| crystal | symmetry | case | theory | remark | result |
|---|---|---|---|---|---|
| (11-20) Co2 Ni7 surface | P-31m, #162 | 6.4 Å film | r²SCAN | - | magnetic moment 1.05 Bohr magnetons per atom |
| Ca2 In1 Ni4 Sb3 | C222, #21 | Ba_Ca defect, 1 in 6 | r2SCAN+SOC | - | density of states within about 0.4 eV of the Fermi energy 0.546 states/eV per atom |
| (001) Nb1 Sn1 surface | Cmcm, #63 | 11.1 Å film | r²SCAN | - | density of states within about 0.2 eV of the Fermi energy 0.518 states/eV per atom |
| Y4AuAl3 | P4/mmm | (110) surface, 5.0 Å film | r²SCAN | - | work function Φ 3.14 eV |
| TiIr4Al5 | P4/mmm | - | r2SCAN+SOC | doubtful: it includes the strain energy of another functional's geometry | formation energy per atom -0.90 eV atom⁻¹ |
| Sc2Cu2Sn | P4/mbm | (100) surface, 10.6 Å film | r2SCAN+SOC | - | work function Φ 3.51 eV |
| (110) Mn1 Ni1 Sn1 surface | F-43m, #216 | 8.2 Å film | LDA | - | density of states within about 0.2 eV of the Fermi energy 0.575 states/eV per atom; highest spin moment of any atom 4.246 μ_B |
| HfFe4Ge2 | P42/mnm | (100) surface, 10.4 Å film | r²SCAN | - | E_surf 1.82 J m-2 |
| B-tantalum(V) oxide | C2/c, #15 | Zn_Ta defect, 1 in 12 | r²SCAN | - | ΔE_sub 11.69 eV |
| Au2 Mg1 Mn1 | P4/mmm, #123 | Ag_Mg defect, 1 in 8 | vdW-DF2 | doubtful: it includes the strain energy of another functional's geometry | ΔE_sub 1.29 eV |
| Ag1 C1 N1 O1 | P2_1/m, #11 | Bi_C defect, 1 in 8 | SevenNet-l3i5 (machine-learned potential) | doubtful: it includes the strain energy of another functional's geometry | ΔE_sub 3.14 eV |
| Hf1 N6 Nb2 V3 | P3m1, #156 | - | vdW-DF-C09 | - | density of states within about 0.4 eV of the Fermi energy 0.379 states/eV per atom |
| Ca3 Ni8 Y1 | Cm, #8 | neutral Y_Ca defect (next to 3 Ca, 12 Ni and 1 Y), 36-atom cell, from the pure elements | SOGGA | doubtful: it includes the strain energy of another functional's geometry | E_f -0.88 eV |
| ZrNbRuC | P-6m2 | (11-20) surface, 4.7 Å film | r²SCAN | - | E_surf 2.36 J m-2 |
| HfRuSi | Pnma | (100) surface, 9.5 Å film | GGA-PBEsol | - | density of states within about 0.2 eV of the Fermi energy 0.748 states/eV per atom |
| TiTaNbIr | F-43m | (110) surface, 11.2 Å film | HSE | - | work function Φ 4.49 eV |